Calculations on the initial uptake of Mo(CO)6 after the inhibitor 1-hexyne (100 Pa; a layer with a one-molecule gap in each cell wherever it stays) on bare W(110) versus amorphous Si3N4 with 4.3 NH2 and 4.3 NH per nm² (precursor at 10 Pa) with transition-state theory on r2SCAN+rVV10 (no better than guessing on published processes) (remark: this method missed its lab check on sticking probabilities; first steps on ideal surfaces, not a film's selectivity; one patch of a glass that a learned potential made; the slab has a lower form; this approach missed its lab check on selectivity; uptake on W(110) is rough) yield a lg of the substrate-to-substrate uptake rate ratio, W(110) divided by Si3N4, T = 150 °C of -11.4, a lg of the substrate-to-substrate uptake rate ratio, W(110) divided by Si3N4, T = 250 °C of -9.7 and a lg of the substrate-to-substrate uptake rate ratio, W(110) divided by Si3N4, T = 350 °C of -8.5.